Computed values

crystal & symmetry & case & method & remark & result \\
\hline
ZrTiNi$_2$Ge$_4$ & #99 & - & r²SCAN & - & DOS within ~0.2 eV of E$_F$ 0.657 states/eV per atom \\
ScNbBi & #139 & lattice fixed to that of ScZrBi & PBEsol & - & DOS within ~0.2 eV of E$_F$ 0.783 states/eV per atom \\
HfRh$_5$ & #65 & - & LDA & - & DOS within ~0.2 eV of E$_F$ 1.155 states/eV per atom \\
Co$_4$Cu$_3$ & #139 & - & r²SCAN+SOC & - & DOS within ~0.2 eV of E$_F$ 0.669 states/eV per atom; maximum local spin moment 1.861 μB; maximum absolute m$_{orb}$ over all atomic sites 0.074 μB \\
Ni$_3$N$_2$ & #167 & lattice fixed to that of Cr$_3$N$_2$ & HSE06 & - & DOS within ~0.2 eV of E$_F$ 0.368 states/eV per atom \\
Co$_2$MnGa & #123 & starting from P4/mmm structure 1 & r²SCAN & - & DOS within ~0.2 eV of E$_F$ 0.786 states/eV per atom; average v$_F$ 2.798 10⁵ m/s; G$_H$ 94.35 GPa; Young's modulus E in the Hill approximation 236.5 GPa; C$_{11}$ 235.7 GPa; C$_{12}$ 112.0 GPa \\
TaNb$_3$As$_2$P$_2$ & #5 & - & SCAN & - & DOS within ~0.2 eV of E$_F$ 0.137 states/eV per atom \\
Mn$_2$Pt$_3$ & #139 & - & r²SCAN & not the ground state & DOS within ~0.2 eV of E$_F$ 0.367 states/eV per atom; near-E$_F$ spin polarization 4.52 %; maximum local spin moment 4.052 μB \\
BaCu$_2$Sb$_2$ & #129 & - & r²SCAN-L & - & DOS within ~0.2 eV of E$_F$ 0.365 states/eV per atom \\
Ga$_5$N$_2$Sb$_3$ & #8 & - & r²SCAN & - & DOS within ~0.2 eV of E$_F$ 0.102 states/eV per atom \\
ZrNi$_4$S$_4$ & #121 & - & HSE12 & - & DOS within ~0.2 eV of E$_F$ 0.524 states/eV per atom \\
A15 V$_3$Ge & - & +3.38% shear deformation between [001] and [110] & PBEsol & - & DOS within ~0.2 eV of E$_F$ 1.476 states/eV per atom; E$_{strained}$ − E$_{unstrained}$ 1.456 meV atom⁻¹; shear stress component 1.677 GPa \\